{"compound": "tetragonal iron monoselenide", "space_group": "P4/nmm", "method": "r2SCAN", "density ρ [g/cm³]": 5.02, "cohesive energy (E_coh) [eV per atom]": 4.01, "experiment": "density 6.7 g/cm³ (300 K), cohesive energy 707 kJ/mol (heats of formation)"}
{"compound": "rhombohedral bismuth manganese trioxide", "space_group": "R3", "method": "r2SCAN+U", "density ρ [g/cm³]": 8.33, "formation energy with respect to competing phases [meV per atom]": 27, "density of states at the Fermi level [per eV per atom]": 0.04, "experiment": "BiMnO3 (perovskite): density 8.43 g/cm³ (from unit-cell volume)"}